Calculated properties

Crystal; System; Functional; Remark; Result
an O vacancy with added F near the interface of amorphous SiO2 on amorphous InGaZnO4 (model 2); 3.4 Å into the amorphous InGaZnO4 from interface 2; HISS; "one site in one model; includes a wider rearrangement of the stack; a lower structure may be missing; not checked against measurements"; "reaction energy of passivation with F2 as the atomic reservoir, EF at midgap of amorphous InGaZnO4 (negative if exothermic) -4.10 eV; ΔE of the reaction defect + HF → passivated defect + 1/2 H2 at EF = midgap of amorphous InGaZnO4 (ΔE < 0 exothermic) -1.06 eV"
V_O + 2 F near the a-Al2O3/a-InGaZnO4 interface; 5.1 Å from interface 1 on the amorphous Al2O3 side; HSE06; "one site in one model; a nearby site is lower; a lower state of another sort isn't counted; a lower structure may be missing; not checked against measurements"; "reaction energy of passivation with F2 as the atomic reservoir, EF at midgap of amorphous InGaZnO4 (negative if exothermic) -5.98 eV; passivation reaction energy (negative if exothermic) from 2 HF, releasing H2, Fermi level at mid-gap of amorphous InGaZnO4 -0.17 eV"
V_O + F near the interface of a-HfO2 on a-In3GaZn2O8; 5.1 Å from interface 1 on the amorphous HfO2 side; HISS; "one site in one model; the defect moves or rebonds away from this site; a lower structure may be missing; not checked against measurements"; "reaction energy of passivation with F2 as the atomic reservoir, EF at midgap of amorphous In3GaZn2O8 (negative if exothermic) -3.78 eV; ΔE of the reaction defect + HF → passivated defect + 1/2 H2 at EF = midgap of amorphous In3GaZn2O8 (ΔE < 0 exothermic) -0.74 eV"
V_O + 2 F near the a-HfO2/a-InGa3Zn2O8 interface; 0.7 Å from interface 1 on the amorphous InGa3Zn2O8 side; r2SCAN; "one site in one model; a nearby site is lower; a lower state of another sort isn't counted; a lower structure may be missing; not checked against measurements"; "reaction energy of passivation with F2 as the atomic reservoir, EF at midgap of amorphous InGa3Zn2O8 (negative if exothermic) -5.22 eV; passivation reaction energy (negative if exothermic) from 2 HF, releasing H2, Fermi level at mid-gap of amorphous InGa3Zn2O8 0.41 eV"